compound  space group  functional  theoretical density [g/cm3]  mean nearest-neighbour distance [Å]  length of lattice vector a [Å]  c-axis lattice parameter [Å]  average nearest-neighbor distance at the 6-coordinate Re site [Å]
Ti2ReSe2Te4  P3m1  r2SCAN+rVV10  6.812  2.683  3.616  20.46  2.693